First-principles data

When Cu2InGaO4 (P-3m1) is calculated with r²SCAN, the splitting of the top two valence bands is 0.00 eV.
When C<sub>3</sub>H<sub>12</sub>Li<sub>2</sub>N<sub>6</sub>O<sub>7</sub>S (#15) is calculated with r2SCAN+rVV10, the splitting of the top two valence bands is 0.00 eV.
When K4Y3ScSe8 (R-3m) is calculated with r2SCAN+rVV10, the splitting of the top two valence bands is 0.00 eV.
We ran r²SCAN on InTlS<sub>2</sub> (#166) and found that its splitting of the top two valence bands is 0.94 eV.